CdAlAsS (R3m) was studied in r2SCAN+rVV10, where its rigidity modulus equals 29 GPa and its modulus of elasticity equals 77 GPa. Within a fit to the RPA's screening (on r2SCAN's bands), Sr₂SmSbO₆ (P2₁/c, #14) is found to have an inverse screening length of 1.40 Å⁻¹. Dy₁₁S₁₆ (P2₁2₁2, #18) was studied in r²SCAN (remark: 4f moments left out), where its magnetization M equals 0.00 μB/atom. Within r2SCAN, harmonic, La₂Pt₄In₃ (C2/m, #12) is found to have a lowest zone-center optical phonon frequency from r2SCAN (imaginary modes shown as negative) of 43 cm^-1, a highest zone-centre mode frequency from r²SCAN, neglecting LO–TO splitting of 221 cm^-1, a DFT (r2SCAN) frequency of the lowest-lying period-doubling lattice mode (imaginary taken as negative) of 20 cm^-1, a r²SCAN minimum phonon frequency (negative if imaginary, otherwise set to 0) of 0 cm^-1, a highest frequency in the r²SCAN phonon dispersion of 225 cm^-1 and a first moment of the normalized r2SCAN phonon density of states of 94 cm^-1.